Formula & System & Functional & Remark & Result \\
\hline
dissociation step *CCN → *CN + *C on the (111) facet of Pt & - & RPBE//rev-vdW-DF2 & - & energy barrier for the surface reaction from the adsorbed initial state 1.58 eV \\
amorphous 4:2:3 indium-gallium-zinc oxide & O atom (bonded to 1 In, 1 Ga and 2 Zn; 3.04 Å from the defect) at an O vacancy with one H 2.8 Å away (charge -1; as H on metal; the missing O was bonded to 3 In; the metals nearest to the vacant site are In at 1.9 Å, In at 2.0 Å, In at 2.5 Å, In at 3.1 Å and In at 3.2 Å) & HSE06 on r2SCAN geometries & such values missed their lab check; a learned potential made the glass; metals trap two of the electrons, and in HSE06 such forms are almost never as stable as charge +1 & ¹⁷O quadrupolar coupling constant C_Q -2.76 MHz \\
c-boron nitride & Ni$_{\mathrm{B}}$, charge +1, spin 1, about Cs symmetry, nucleus: N with 3 B at 1.53 to 1.57 Å and 1 Ni at 1.77 Å, 1.77 Å from the atom with the most spin, mean of 2 alike & DD-PBE0 on HSE06 geometries & - & ¹⁴N Fermi contact hyperfine constant 7.73 MHz; dipolar hyperfine coupling T of ¹⁴N (A∥ = A$_{iso}$ + 2T) 5.98 MHz; quadrupolar coupling constant C$_Q$ for nitrogen-14 0.87 MHz; local spin population from Voronoi analysis 0.206 electrons \\
atomic Cl adsorbed on Ni-terminated δ-Ni2Si(100) (axes b < a < c) precovered with 5.7 I per nm² & 1.05 nm² cell & rev-vdW-DF2 & - & q$_{Bader}$(ads) -0.61 e; work function change upon adsorption, ΔΦ -0.15 eV; ω$_{max}$ of the adsorbate (harmonic) 247 cm-1 \\